LiAc2NpS6 in P21/c; r2SCAN; volume per atom: 24.7 Å3/atom
Sr2IrCuC in P4/mmm, No. 123; r2SCAN; Bader volume averaged over Sr sites: 19.5 Å^3; Bader volume averaged over Ir sites: 30.3 Å^3; Bader volume averaged over Cu sites: 31.4 Å^3; Bader volume averaged over C sites: 13.6 Å^3
Na2InPaTe4 in P2/m, No. 10; r²SCAN+rVV10; magnetic moment per atom: 0.00 Bohr magnetons per atom
MnNiAu in Cmcm; r2SCAN; log-log slope of magnetic moment versus volume: 0.40; bulk modulus (K): 146 GPa